Computed values

formula  system  functional  remark  formation enthalpy change ΔH_f of the defect (q = +1, E_F = E_VBM) at -1.5% hydrostatic volumetric strain [meV]  formation enthalpy change ΔH_f of the defect (q = +1, E_F = E_VBM) at +1.5% hydrostatic volumetric strain [meV]  formation energy at -2% (001) biaxial strain relative to the unstrained crystal, charge state +1, Fermi level at the valence band maximum [meV]  formation energy at +2% (001) biaxial strain relative to the unstrained crystal, charge state +1, Fermi level at the valence band maximum [meV]  ΔE_form (-1% strain, uniaxial stress ∥ [100], q = +1, E_F at VBM, most stable orientation) [meV]  ΔE_form (+1% strain, uniaxial stress ∥ [100], q = +1, E_F at VBM, most stable orientation) [meV]
B4 ZnO  complex of an interstitial hydrogen atom and nitrogen substituting for oxygen, in its lowest form at each charge  HSE06  not checked against measurements  122  -125  182  -234  34  -26